Computed values

1. CaTi2N3 (Immm), (101) surface plane: r²SCAN γ_surf 1.72 J/m^2
2. Na2BSO4F3 (P-1), (302) surface plane: r²SCAN γ_surf 0.26 J/m^2
3. BaSr2MgSi2O8 (P-3m1), (11-20) surface plane: r²SCAN γ_surf 1.07 J/m^2
4. Li2AgAsS4 (I-42m), (101) surface plane: r²SCAN γ_surf 0.35 J/m^2
5. Li2B2O4(OH)4 (P2_1/c), (111) surface plane: r2SCAN+rVV10 γ_surf 0.48 J/m^2
6. HfPdAl (Amm2), (120) surface plane: r²SCAN γ_surf 1.89 J/m^2
7. V8Co (R-3), (5-4-13) surface plane: r²SCAN γ_surf 2.80 J/m^2
8. ThB2C (R-3m), (11-23) surface: r²SCAN γ_surf 1.76 J/m^2
9. ZrCoBi (F-43m), (210) surface, no spin: r2SCAN+rVV10 (remark: may be polar) γ_surf 2.03 J/m^2
10. FeAl (P4/mmm), (102) surface plane: r²SCAN γ_surf 2.11 J/m^2
11. MnFe6Al3 (P21/m), (001) surface: r²SCAN γ_surf 2.08 J/m^2
12. Cd2ZnSe3 (Cmc21), (110) surface: r2SCAN+rVV10 γ_surf 0.45 J/m^2